crystal  case  functional  remark  result
α-cristobalite SiO2(101) with 4.9 single silanols per nm²  reaction Hf-O-H* + InMe3 → Hf-O-InMe2* + CH4 (next cycle's ligand exchange; following O-H* + HfCl4 → O-HfCl3* + HCl and then O-HfCl3* + H2O → O-HfCl2(OH)* + HCl and then O-HfCl2(OH)* + H2O → O-HfCl(OH)2* + HCl and then O-HfCl(OH)2* + H2O → O-Hf(OH)3* + HCl; the grafted Hf is bonded to one O and one OH of the surface), 1.63 nm² cell  HSE06-D3(BJ)//r²SCAN+rVV10  not checked against measurements  binding energy before reaction (negative if bound) -0.91 eV; energy of reaction between isolated reactants and isolated products -1.47 eV; reaction energy from separated reactants to separated products, best site found -1.57 eV; pre-desorption reaction energy, from separated reactants to adsorbed products -1.60 eV; desorption energy of the gaseous product 0.12 eV
Si(001)-(2×1)-Cl surface  reaction SiCl2(g) + Cl* → SiCl3* (insertion in a surface bond) at a surface Si atom, 2.36 nm² slab cell  ωB97M-V//r²SCAN+rVV10 with a CCSD(T) cluster correction  not checked against measurements  binding energy before reaction (negative if bound) -0.29 eV; energy of reaction, from isolated reactants to product -1.63 eV
Si₀.₅Ge₀.₅(100) (2×1) reconstruction with one H on each atom of the dimers  etch step (*Ge)(*GeH)(*Si)SiF + HF(g) → (*Ge)(*Si)SiF2 + *GeH2 (HF breaking the Si-Ge dimer bond), Si site with initial d(Si–F) = 1.61 Å, d(Si–Si) = 2.36 Å, d(Si–Ge) = 2.39, 2.45 Å, 1.22 nm² supercell  HSE06-D3(BJ)//r²SCAN+rVV10  not checked against measurements; one random arrangement of the alloy  initial-state adsorption energy E_ads (negative values indicate binding) -0.33 eV; reaction energy referenced to the separated reactants -1.34 eV
clean Si₀.₇₅Ge₀.₂₅(001)-(2×1) strained to Si (−1.0%)  reaction PH3(g) → PH2* + H* (dissociative adsorption; PH2 goes to the Si atom and H to the Ge atom) at the two atoms of one dimer (bare Si and bare Ge), 2.36 nm² slab cell  RPBE//r²SCAN+rVV10  not checked against measurements; one random arrangement of the alloy  binding energy before reaction (negative if bound) -0.67 eV; energy of reaction, from isolated reactants to product -1.18 eV
InP(001) 2×2 surface under H coverage  reaction Zn(CH3)2(g) + H* → ZnCH3* + CH4(g) (exchange with a surface group; the molecule's C atom bonds to the surface group's H atom, and the rest of the molecule stays on the surface) at a surface P atom, dimers with one H each, 1.39 nm² simulation cell  r²SCAN+rVV10  not checked against measurements  binding energy before reaction (negative if bound) -0.63 eV; energy of reaction between isolated reactants and isolated products -1.18 eV; pre-desorption reaction energy, from separated reactants to adsorbed products -1.41 eV; desorption energy of the gaseous product 0.23 eV
(011̄2) surface of InF₃  ligand transfer F* + AlCl(CH3)2 → Cl* + AlF(CH3)2, which hands Cl to a top In atom (originally bonded to 6 F), lateral cell area of 1.17 nm²  HSE06-D3(BJ)//r²SCAN+rVV10  not checked against measurements  initial-state adsorption energy E_ads (negative values indicate binding) -2.15 eV; energy of reaction from isolated reactants to desorbed products, with the surface in its most stable structure found -0.59 eV
bare monoclinic ZrO2(-111)  etch step CH3F(g) → CH3 (on 1 O) + F (on 1 Zr) (CH3F breaking its C-F bond), 1.33 nm² cell  r²SCAN+rVV10  not checked against measurements  initial-state adsorption energy E_ads (negative values indicate binding) -0.74 eV; reaction energy referenced to the separated reactants -1.95 eV
bare monoclinic HfO2(001)  etch step *HfBr + HBr(g) → *HfBr-Br + H (on 1 O) (HBr splitting its H-Br bond; once the site has reacted with 1 HBr), 1.06 nm² cell  ωB97M-V//r²SCAN+rVV10  not checked against measurements; the surface is metastable, as it has a lower form  initial-state adsorption energy E_ads (negative values indicate binding) -0.55 eV; reaction energy referenced to the separated reactants -1.27 eV